Simulation summary

r2SCAN shifted to the HSE06 gap run on AgPtO2 [P2/m, no. 10] finished: refractive index at 589 nm nearly normal to the bc plane = 3.16, refractive index at 589 nm for light polarized along b = 3.17, refractive index at 589 nm at 5° to the c axis = 3.47